Computed values

| Compound | Symmetry | System | Method | Remark | Mean electron mass [electron masses] | measured |
|---|---|---|---|---|---|---|
| Cd3ZnS4 | No. 8 | +1.2% uniaxial deformation along [100] | PBEsol | - | 0.13 | - |
| GaAl4P2Sb3 | No. 160 | - | PBEsol | doubtful: the gap is so narrow that the bands may be inverted | 0.38 | - |
| SiO2 | No. 20 | (100) biaxial strain, ε = -1.5% | r²SCAN | - | 0.54 | SiO2 (amorphous): electron mass = 0.5 m_e (film, tunnelling effective mass, thermally grown thin oxide, Fowler-Nordheim tunnelling) |
| Al4As3Sb | No. 8 | - | MS2 | doubtful | 0.33 | - |
| Ga7AlP8 | No. 156 | (0001) biaxial strain, ε = -2% | PBEsol | - | 0.31 | - |
| PbSrZr2O6 | P4/mmm | on the lattice of BaSrZr2O6 | BLYP | doubtful | 0.89 | - |
| Hf2TiO6 | No. 71 | - | r²SCAN | doubtful | 2.81 | - |
| CsKBrI | No. 99 | - | PBEsol+SOC | - | 0.36 | - |
| CaAl2HfO6 | No. 123 | - | PBEsol | - | 0.55 | - |
| H4MnO2BrCl | No. 8 | [010] axis strained by +1.5%, remaining dimensions unchanged | PBE | doubtful | 2.59 | - |
| Ga3PAs2 | No. 156 | - | PBE | - | 0.04 | - |
| InAuS3 | No. 15 | (100) biaxial strain, ε = -2.4% | PBEsol | - | 0.53 | - |
| ScGa2AlO6 | No. 8 | - | PBE | - | 0.34 | - |
| GaAl7As4Sb4 | No. 8 | under biaxial strain of +3% in the (100) plane, other dimensions fixed | optB88-vdW | - | 0.08 | - |
| SnSi3O8 | No. 5 | - | MS2 | - | 0.73 | - |
| CaPbTi2O6 | Pmm2 | - | WC | doubtful | 0.80 | - |
| Ga2Al2SbAs3 | Fmm2 | +1.8% shear strain between [001] and [010] | WC | - | 0.13 | - |
| ZnAl2ZrN4 | No. 6 | - | PBEsol | - | 0.35 | - |
| YIn2GaO6 | No. 146 | +2% uniaxial deformation along [1-100] | PBE | - | 0.25 | - |
| Cd2SSe | No. 156 | (0001) biaxial strain, ε = +0.5% | PBEsol | - | 0.07 | - |
| Al5InWO12 | P1 | -0.5% biaxial strain in the (001) plane | PBEsol | - | 2.79 | - |
| Sn2ZrTiO6 | No. 25 | - | PBE | doubtful | 0.55 | - |
| CdZn3SSe3 | R3m | +2% uniaxial strain along [1-100], other dimensions held | revTPSS | - | 0.11 | - |
| InAlSb2 | Cm | +1.5% biaxial strain in the (010) plane, other dimensions held | PBEsol | doubtful: the gap is so narrow that the bands may be inverted | 0.03 | - |
| Cu2InGaO4 | No. 58 | - | GLLB-SC | - | 0.41 | - |
| YScGaN3 | No. 8 | (001) biaxial strain, ε = -3% | PBE | - | 0.26 | - |
| InBCO | - | two-dimensional (2D) nanosheet | PBE | - | 0.52 | - |
| Mg2SnZnO4 | No. 107 | under 6 GPa | r²SCAN | - | 0.35 | - |
| Ti3GeO8 | No. 156 | (11-20) biaxial strain, ε = +2% | PBE+U | - | 1.43 | - |
| CaPbSn2O6 | No. 25 | - | PBE | - | 0.25 | - |
| NaCu7O4 | No. 12 | - | r²SCAN | - | 1.37 | - |
| Y2Si2O7 | P21/m | +2% uniaxial strain along [100] | PBEsol | - | 0.48 | - |